According to PBEsol, GeBiSbSe4 [I-4m2] has a volume of 26.3 Å³ per atom.

At the PBEsol0 level, tetragonal tin(II) fluoride (SnF2) [P41212, no. 92] (+2% biaxial strain in the (110) plane) shows a calculated band gap of 4.88 eV.

According to rVV10, monoclinic AlB2N2Sb [Cm, no. 8] has a volume of 16.2 Å³ per atom.

According to PBEsol, orthorhombic InBPSb [Pmm2, no. 25] (remark: without LO-TO splitting) has a highest zone-center phonon frequency of 763 cm⁻¹.